Crystal & Symmetry & Case & Method & Remark & Result \\
\hline
ordered InAs₀.₂₅P₀.₇₅ & P4̄3m, cubic & mobile electrons & r²SCAN with spin–orbit coupling & - & 900 K Seebeck coefficient when doped to 1e+18 carriers per cubic centimeter -300 μV/K; 900 K Seebeck coefficient when doped to 1e+19 carriers per cubic centimeter -138 μV/K \\
BaCuSi₂P₃ & P2₁/m, monoclinic & mobile electrons & r²SCAN with spin–orbit coupling & The undoped crystal's own electrons and holes change the coefficient by 10 μV/K or more up to 10¹⁸ per cm³ at 900 K, and the second set's often at heavier doping and lower temperature too. Those values hang on the gap, and on giving electrons and holes the same relaxation time. r2SCAN usually makes a gap too narrow. HSE06 gives these bands a gap of 1.13 eV & 900 K Seebeck coefficient when doped to 1e+18 carriers per cubic centimeter -395 μV/K; 900 K Seebeck coefficient when doped to 1e+19 carriers per cubic centimeter -346 μV/K; 900 K Seebeck coefficient when doped to 1e+20 carriers per cubic centimeter -162 μV/K \\
Li₄(OH)₃Cl & P2₁/m, monoclinic & p-type carriers & r²SCAN with spin–orbit coupling & The holes are so heavy that they may hop rather than move in bands, which the calculation assumes & 900 K Seebeck coefficient when doped to 1e+18 carriers per cubic centimeter 876 μV/K; 900 K Seebeck coefficient when doped to 1e+19 carriers per cubic centimeter 678 μV/K; 900 K Seebeck coefficient when doped to 1e+20 carriers per cubic centimeter 480 μV/K; 900 K Seebeck coefficient when doped to 1e+21 carriers per cubic centimeter 282 μV/K \\
CsCl-type BaS & - & mobile electrons & HSE06 with spin–orbit coupling & - & 900 K Seebeck coefficient when doped to 1e+18 carriers per cubic centimeter -612 μV/K; 900 K Seebeck coefficient when doped to 1e+19 carriers per cubic centimeter -415 μV/K; 900 K Seebeck coefficient when doped to 1e+20 carriers per cubic centimeter -224 μV/K; 900 K Seebeck coefficient when doped to 1e+21 carriers per cubic centimeter -77 μV/K \\
YAgW₂O₈ & C2/m, monoclinic & mobile electrons & r²SCAN with spin–orbit coupling & - & 900 K Seebeck coefficient when doped to 1e+18 carriers per cubic centimeter -789 μV/K; 900 K Seebeck coefficient when doped to 1e+19 carriers per cubic centimeter -591 μV/K; 900 K Seebeck coefficient when doped to 1e+20 carriers per cubic centimeter -392 μV/K; 900 K Seebeck coefficient when doped to 1e+21 carriers per cubic centimeter -192 μV/K \\
ZnIn₄P₄S & R3m, rhombohedral & p-type carriers & r²SCAN with spin–orbit coupling & The undoped crystal's own electrons and holes change the coefficient by 10 μV/K or more up to 10¹⁸ per cm³ at 900 K, and the second set's often at heavier doping and lower temperature too. Those values hang on the gap, and on giving electrons and holes the same relaxation time. r2SCAN usually makes a gap too narrow. HSE06 gives these bands a gap of 1.36 eV & 900 K Seebeck coefficient when doped to 1e+18 carriers per cubic centimeter 606 μV/K; 900 K Seebeck coefficient when doped to 1e+19 carriers per cubic centimeter 426 μV/K; 900 K Seebeck coefficient when doped to 1e+20 carriers per cubic centimeter 232 μV/K; 900 K Seebeck coefficient when doped to 1e+21 carriers per cubic centimeter 85 μV/K \\
AgC₆F₅ & Cmcm, orthorhombic & mobile electrons & r²SCAN with spin–orbit coupling & - & 900 K Seebeck coefficient when doped to 1e+18 carriers per cubic centimeter -782 μV/K; 900 K Seebeck coefficient when doped to 1e+19 carriers per cubic centimeter -584 μV/K; 900 K Seebeck coefficient when doped to 1e+20 carriers per cubic centimeter -385 μV/K; 900 K Seebeck coefficient when doped to 1e+21 carriers per cubic centimeter -184 μV/K \\
Cd(C2H6OS)2(SCN)2 & P-1 & holes & r²SCAN with spin–orbit coupling & - & 900 K Seebeck coefficient when doped to 1e+18 carriers per cubic centimeter 814 μV/K; 900 K Seebeck coefficient when doped to 1e+19 carriers per cubic centimeter 616 μV/K; 900 K Seebeck coefficient when doped to 1e+20 carriers per cubic centimeter 417 μV/K; 900 K Seebeck coefficient when doped to 1e+21 carriers per cubic centimeter 219 μV/K \\